According to r2SCAN ΔSCF on r2SCAN+rVV10 geometries, a surface Al atom (bonded to 3 N and F; 1.8 Å below the adsorbate-free surface's top heavy atom) beside intact adsorbed CO on AlN (0001) face with adsorbed fluorine (F/top-layer Al atomic ratio = 0.75) (θ = 1.00 nm⁻²) (remark: its lab check passed, but had no case like this; the slab has an unscreened polarization field; the slab's own field lowers the top's lines by roughly 0.55 eV against the substrate's; a bond of the surface opens) has an Al 2p3/2 BE shift from the substrate signal of 1.04 eV and an initial-state contribution to the Al 2p3/2 core-level shift relative to the substrate peak of 0.77 eV.